Simulation summary

compound, space group, theory, remark, result
cubic SrTiO3, Pm-3m, revTPSS, -, lowest optical-branch frequency at the BZ center (negative for an imaginary mode) 117.5 1/cm
MgZn3SnO6, R3m, PBEsol, doubtful: the gap is so narrow that the bands may be inverted, orientationally averaged effective hole mass (harmonic average) 0.493 mₑ